Computed values

Calculations on Al5 Ni1(10-10) surface (P-3m1) (9.8 Å film) with r2SCAN yield a surface energy per unit area of 1.13 J/m2.
With HSE06+D3(BJ), we obtain for Mo1 S3 Se1 V1 (Cm) (remark: doubtful: it includes the strain energy of another functional's geometry) an E_f of -0.95 eV/atom.
With HSE06, we obtain for Al at the Cd position (site 1 of 2) in Cd4 Se5 Sn1 (C2/m) (1 in 12) a density of states within about 0.4 eV of the Fermi energy of 0.072 states/eV per atom.
With rVV10, we obtain for Cr1 F5 (C2/c) a largest atomic spin magnetic moment of 0.827 Bohr magnetons.